Simulation summary

Crystal, Case, Method, Remark, Desorption energy of the gas-phase product [eV]
α-cristobalite SiO2(101) slab terminated by 4.9 single Si–OH groups per nm² of surface, "etch step (*CH2)(*O)2SiF + HF(g) + H2O(g) → (*CH2)(*O)SiF2 + *OH + H2O(g) (HF breaking the Si-O back bond, with H2O as the proton's relay; CH2 in place of one of the site's O neighbours), 1.63 nm² cell", HSE06-D3(BJ)//r2SCAN+rVV10 with a ωB97M-V cluster correction, not checked against measurements; a better way to the gas may need less, 0.49